{"formula": "RhPt(110) surface", "sg": "#129", "case": "film thickness 7.7 Å", "xc": "PBEsol", "specific surface energy [J/m^2]": 2.55}
{"formula": "Rb₂LiCrI₆", "case": "(10-10) film, around 14 Å in thickness, indices relative to the ordered structure's axes", "xc": "HSE03", "total magnetic moment per atom [Bohr magnetons per atom]": 0.30}
{"formula": "Ta2Mo2CN", "sg": "P-3m1", "case": "(10-10) surface, 13.4 Å film", "xc": "HSE06", "WF [eV]": 3.78}
{"formula": "Sc₄CSe₃", "sg": "#65", "case": "neutral vacancy on the C sublattice (V_C), relative to the pure elements, supercell of 32 atoms", "xc": "PBEsol", "energy of formation [eV]": 1.72}
{"formula": "YWN2", "sg": "Pnma", "case": "P substituting for N (next to 3 W and 3 Y), 1 in 16", "xc": "BEEF-vdW", "substitution energy E_sub [eV]": 2.32}
{"formula": "ordered Al₀.₅In₀.₅N", "sg": "#8", "xc": "PBEsol", "remark": "doubtful: it relaxed to a cell whose proportions differ from the given one's by over 8%", "average volume per atom [Å3/atom]": 12.9}
{"formula": "In₂GaTe₃(100) surface", "sg": "#139", "case": "film thickness 8.6 Å", "xc": "SCAN+rVV10", "computed Eg [eV]": 0.00}
{"formula": "D022 NbAl₃", "case": "Re-for-Nb substitution (Re_Nb), 1-in-9 replacement", "xc": "r2SCAN+rVV10", "substitution energy E_sub [eV]": 1.53}
{"formula": "Mg₂SnZnO₄", "sg": "#6", "xc": "r2SCAN+rVV10", "E_f [eV per atom]": -2.08}
{"formula": "La₄Cd₂Zn₂SbP₃O₄", "sg": "#42", "xc": "MACE-MPA-0 (machine-learned potential)", "average volume per atom [Å3/atom]": 19.9}
{"formula": "SmCoSi₃", "sg": "#42", "xc": "PBEsol", "unit-cell parameter a [Å]": 5.710, "b lattice parameter [Å]": 5.719, "cell length c [Å]": 9.537}
{"formula": "Ba₃LaRu₂O₉", "sg": "#194", "case": "neutral O self-interstitial (Oᵢ), relative to the pure elements, supercell of 30 atoms", "xc": "r2SCAN+D3(BJ)", "remark": "doubtful: it includes the strain energy of another functional's geometry", "energy of formation [eV]": 0.59}
{"formula": "Sr6Y3CdAg5", "sg": "Pmc21", "case": "middle pair", "xc": "r2SCAN", "remark": "doubtful: the cell, or its vacuum, may be too small for this result", "pair interaction energy (negative = attractive) [eV]": -0.044}
{"formula": "KPbIrH6", "sg": "P3m1", "xc": "PBEsol", "modulus of rigidity (Hill average) [GPa]": 9.38, "Young's modulus (Voigt–Reuss–Hill average) [GPa]": 24.10, "second-order elastic constant C11 [GPa]": 56.36, "second-order elastic constant C12 [GPa]": 20.28}
{"formula": "Ca₄AuSnN₂", "sg": "#38", "xc": "v2-sregTM", "density of states within about 0.2 eV of the Fermi energy [states/eV per atom]": 0.267}
{"formula": "HfZrSnN", "sg": "P-6m2", "xc": "rev-vdW-DF2", "density of states within about 0.4 eV of the Fermi energy [states/eV per atom]": 0.441}
{"formula": "ordered K₁.₇₅Na₀.₂₅O", "sg": "#44", "xc": "HSE06", "computed Eg [eV]": 1.89}
{"formula": "Ho2PdZn", "sg": "P4/mmm", "xc": "SevenNet-l3i5 (machine-learned potential)", "lowest optical phonon frequency at Γ (imaginary shown as negative) [cm-1]": 59.60}
{"formula": "Hf₃Pt₂PdZnIn₂(010) surface", "sg": "#38", "case": "film thickness 12.9 Å", "xc": "PBEsol", "specific surface energy [J/m^2]": 1.87}
{"formula": "BaTaRhO6", "sg": "P312", "case": "(11-20) surface, 7.9 Å film", "xc": "HISS", "computed Eg [eV]": 2.09}
{"formula": "RaPtBr₂Cl₄", "sg": "#5", "xc": "PET-MAD-S 1.6 (machine-learned potential)", "E_f [eV per atom]": -1.45}
{"formula": "Y₃PtZn₃Si₂", "case": "(10-10) film, ~12 Å thick, indexed on the ordered crystal's axes, outermost Y replaced by Lu", "xc": "HSE06", "density of states within about 0.2 eV of the Fermi energy [states/eV per atom]": 0.322}
{"formula": "TiTaWRu(110) surface", "sg": "#99", "case": "film thickness 13.3 Å", "xc": "PBEsol", "density of states within about 0.2 eV of the Fermi energy [states/eV per atom]": 0.855}
{"formula": "SrNbO3", "sg": "I4/mcm", "case": "neutral Nb vacancy, 30-atom cell, from the pure elements", "xc": "r2SCAN+rVV10", "energy of formation [eV]": 2.62}